Simulation summary

BiSbSe2Te, two-dimensional crystal by DFT (LDA) (remark: without LO-TO splitting) -> highest zone-center phonon 192 cm⁻¹
tetragonal MgIn3 (#123), input structure: Cmmm, No. 65 by DFT (LDA) -> bulk modulus 46 GPa